Calculated properties

r2SCAN-D4//ωB97X-D3(BJ) gives the gas-phase dissociative electron attachment e⁻ + CF3OCF=CF2 → CF3O + C2F3⁻ (parent molecule: perfluoro(methyl vinyl ether)) (remark: not checked against measurements) a 0 K thermochemical threshold energy of 2.37 eV.
DD-PBE0 gives an interstitial O2 molecule in amorphous In-Ga-Zn oxide (In:Ga:Zn = 1:1:2) (cavity-adjacent position occupied in the 0 charge state by spin-triplet O2, both O atoms uncoordinated by metal) (remark: a learned potential made the glass; not checked against measurements, and a related check on crystals missed; one site in one model) a correlation energy U including structural relaxation of 0.52 eV.
r2SCAN+rVV10 predicts that HBr-adsorbed anatase TiO2(101) (1.7 HBr/nm², initially bare) (cell area 1.16 nm²) has a broken backbonds per supercell of 0.0.
CCSD(T)//ωB97X-D3(BJ) gives gaseous GaI (name: gallium monoiodide) (remark: not checked against measurements) an electron affinity E(optimized neutral) − E(optimized anion) of 0.50 eV.